DFT results

r²SCAN gives Ir4Zn3Si (Im-3m) an average vacancy-set energy of 1.39 eV. r²SCAN predicts that ErPtCu4 (R3m) has an average vacancy-set energy of 1.25 eV. r²SCAN gives D022 TaGa3 an average vacancy-set energy of 0.04 eV. r²SCAN gives Ti5Ge4 (Pnma) an average vacancy-set energy of 1.76 eV. r²SCAN gives ThCr2Si2-type YIr2Si2 an average vacancy-set energy of 1.96 eV. r²SCAN predicts that Y8Si11 (Imm2) has an average vacancy-set energy of 0.84 eV. r²SCAN predicts that Zr3Ge (P42/n) has an average vacancy-set energy of 2.45 eV. r²SCAN gives NaYSi4 (I-4m2) an average vacancy-set energy of 0.78 eV. r²SCAN gives Fe3InSn2 (P6/mmm) an average vacancy-set energy of 1.49 eV. r²SCAN predicts that Fe3Rh3Ge2 (Pmmm) has an average vacancy-set energy of 0.49 eV. r²SCAN predicts that CaLaCd4 (Imm2) has an average vacancy-set energy of 1.35 eV. r²SCAN predicts that PaMnSi (Pnma) has an average vacancy-set energy of 2.18 eV. r²SCAN gives Ba2Mg3Si4 (C2/m) an average vacancy-set energy of 1.04 eV. r²SCAN gives Zr2CuAl5 (I4/mmm) an average vacancy-set energy of 1.63 eV. r²SCAN gives Sr5Sb3 (P63/mcm) an average vacancy-set energy of 1.05 eV. r²SCAN predicts that MnSn2 (I4/mcm) has an average vacancy-set energy of 0.89 eV. r²SCAN predicts that CuAu5Si (P4/mmm) has an average vacancy-set energy of 0.43 eV. GGA-PBEsol predicts that Y2Ni2In (Cmmm) has an average vacancy-set energy of 1.79 eV. r²SCAN predicts that MgCu2Ga3 (Immm) has an average vacancy-set energy of 0.67 eV. r²SCAN predicts that MnP-type PtGe (Pnma) has an average vacancy-set energy of 0.59 eV. r²SCAN predicts that Cu7Al (Fm-3m) has an average vacancy-set energy of 1.05 eV. r²SCAN predicts that Co2Al9 (P21/c) has an average vacancy-set energy of 1.31 eV. GGA-PBEsol predicts that NbCoBe (Imma) has an average vacancy-set energy of 2.06 eV. r²SCAN+rVV10 gives TiGe (Pnma) an average vacancy-set energy of 1.78 eV.